First-principles data

Task: estimate the DFT-PBEsol result for a Li-for-Ag substitution (LiAg) in Ag1 Ta8 [#139] (sublattice concentration 1/5).
Answer: DOS near EF (about ±0.4 eV) 0.914 states/eV per atom

Task: estimate the r2SCAN+D4 result for In1 Li1 O6 Si2 [#15] (remark: doubtful: it includes the strain energy of another functional's geometry).
Answer: formation energy -2.7 eV/atom

Task: estimate the EAM (force field) result for the (10-10) surface of Au5Cu [P-62m] (12.7 Å film).
Answer: specific surface energy 1.2 J m⁻²

Q: What does hybrid DFT (HSE06) give for a neutral N interstitial (N_i) in In1 Mg7 [#12] (32-atom simulation cell)?
A: The DOS near EF (about ±0.4 eV) is 0.348 states/eV per atom.

Q: What does HISS give for a neutral vacant Rh site (Va_Rh) (next to 2 Ga, 8 Rh and 2 V) in Ga1 Rh6 V1 [#123] (32-atom simulation cell)?
A: The DOS near EF (about ±0.4 eV) is 0.497 states/eV per atom.

Q: What does DFT-PBEsol give for the (010) surface of Hg1 S1 Sn1 [#11] (slab thickness = 11.9 Å)?
A: The specific surface energy is 0.3 J m⁻².

Q: What does r2SCAN+SOC give for the (110) surface of VRuRhZn [F-43m] (6.3 Å film)?
A: The DOS near EF (about ±0.2 eV) is 0.848 states/eV per atom.

Q: What does HSE12s give for the (0001) surface of La2Pd6B [P-3m1] (10.6 Å film)?
A: The WF is 3.6 eV.

Task: estimate the DFT-PBEsol result for Ag4 Au3 [#71].
Answer: B0 143 GPa

Task: estimate the hybrid DFT (HSE06) result for a neutral vacant Te site (VTe) in Ag3 Pd4 Te1 [#139] (32-atom simulation cell).
Answer: DOS near EF (about ±0.4 eV) 0.274 states/eV per atom

Task: estimate the DFT (r2SCAN) result for a neutral Ti-on-Zn antisite (next to 4 Ni and 8 Zn) in Ti2NiZn5 [I4/mmm] (32-atom cell, from the pure elements).
Answer: E_f 0.0 eV

Q: What does hybrid DFT (HSE06) give for the (100) surface of Ni2 Sc1 Y1 Zn1 [#44] (slab thickness = 10.3 Å)?
A: The WF is 3.6 eV.

Task: estimate the DFT (r2SCAN) result for neutral antisite Zn on the Se sublattice (ZnSe) (site 1 of 3) in Cd2 S3 Se3 Zn4 [#156] (vs. pure elements, 48 atoms/cell).
Answer: E_f 4.6 eV

Q: What does DFT-PBEsol give for a neutral vacant C site (VC) (site 3 of 6) in C3 Pb1 Si2 [#156] (36-atom simulation cell) (remark: doubtful: the moment doesn't fit the electron count, so bands are partly filled on this k-mesh)?
A: The net μ_spin per cell is 1.068 Bohr magnetons and the maximum spin magnetic moment on a single atom is 0.119 Bohr magnetons.

Q: What does hybrid DFT (HSE06) give for a neutral vacant Al site (VAl) in Al1 Hf2 Nb1 [#123] (32-atom simulation cell)?
A: The DOS near EF (about ±0.4 eV) is 0.737 states/eV per atom.

Q: What does hybrid DFT (HSE06) give for an O-for-S substitution (OS) (2-fold site) in Ge1 Pd1 S2 Se1 [#12] (sublattice concentration 1/12) (remark: doubtful: it includes the strain energy of another functional's geometry)?
A: The ΔE_sub is -1.5 eV.

Q: What does DFT-PBEsol give for Nb substituting for Np in YNpSb2 [P4/mmm] (1 in 8)?
A: The a is 4.299 Å, the cell length c is 6.069 Å, the ⟨d⟩ from the doped site to its 6 NNs is 2.924 Å and the relative change in volume per atom is -1.723 %.

Task: estimate the DFT (r2SCAN) result for SrCa5Mg4 [P4/mmm].
Answer: DOS near EF (about ±0.4 eV) 0.888 states/eV per atom

Task: estimate the hybrid DFT (HSE06) result for the (110) surface of Cu1 Ni1 Te1 [#216] (slab thickness = 8.2 Å).
Answer: DOS near EF (about ±0.2 eV) 0.300 states/eV per atom

Task: estimate the DFT (r2SCAN) result for Li substituting for Cu (next to 4 Al and 4 Cu) in β1-Cu3Al [Fm-3m] (16.7% Li).
Answer: DOS near EF (about ±0.4 eV) 0.258 states/eV per atom

Task: estimate the DFT-PBEsol result for a neutral vacant Y site (VY) (20-fold site) in B2 Ir7 Y3 [#12] (36-atom simulation cell).
Answer: DOS near EF (about ±0.4 eV) 0.767 states/eV per atom

Task: estimate the DFT (r2SCAN) result for the (110) surface of O1 Si1 Ti3 [#63] (slab thickness = 9.0 Å).
Answer: average distance from each atom to its closest neighbor 2.144 Å, vertical distance between the film's topmost and bottommost nuclei 7.992 Å and smallest interatomic separation 1.995 Å

Task: estimate the PET-OMat-S (machine-learned potential) result for a W-for-Sn substitution (WSn) in stannite Cu2ZnSnS4 (sublattice concentration 1/5).
Answer: ΔE_sub 1.3 eV

Task: estimate the DFT (r2SCAN) result for Ni12 Pt2 Si7 [#174].
Answer: DOS near EF (about ±0.4 eV) 0.411 states/eV per atom

Task: estimate the PBEsol+DMFT result for TiNiSb [F-43m].
Answer: max. long-lived d moment (PM state) 0.324 Bohr magnetons and max. instantaneous d moment 1.676 Bohr magnetons

Q: What does DFT (r2SCAN) give for Ag8 As1 P1 Sb1 [#5] (remark: doubtful: the cell and its end members may not have kept one structure)?
A: The formation energy referenced to the C2/m phases of Ag8SbP2 and Ag8SbAs2 is 2.398 meV per atom.

Q: What does BLYP+D3(BJ) give for an As-for-S substitution (AsS) (site 2 of 4) in Ag2 Cd1 S4 Sn1 [#6] (sublattice concentration 1/16)?
A: The calculated gap between the highest occupied and lowest unoccupied levels is 0.000 eV.

Task: estimate the DFT (r2SCAN) result for a Bi-for-Se substitution (BiSe) (site 1 of 2) in Cu3 P1 S1 Se3 [#8] (sublattice concentration 1/12).
Answer: calculated gap between the highest occupied and lowest unoccupied levels 0.000 eV

Task: estimate the DFT (r2SCAN) result for a neutral vacant Pd site (VPd) (next to 8 Pd and 4 Ta) in Pd7 Ta1 [#12] (32-atom simulation cell).
Answer: DOS near EF (about ±0.4 eV) 0.510 states/eV per atom

Task: estimate the TASK result for a sheet of Bi2SSe2 [R3m] (3 layers) (remark: doubtful).
Answer: electron affinity 5.5 eV

Task: estimate the DFT (r2SCAN) result for a neutral vacant Al site (VAl) (next to 4 Sb) in ordered AlP0.2As0.2Sb0.6 [#160] (40-atom simulation cell).
Answer: mean outward relaxation of the nearest neighbours around the defect -0.257 Å and maximum change in position of a host atom 0.286 Å

Task: estimate the DFT (r2SCAN) result for Pb substituting for Bi in MgBi2O6 [P42/mnm] (25% Pb).
Answer: maximum spin magnetic moment on a single atom 0.112 Bohr magnetons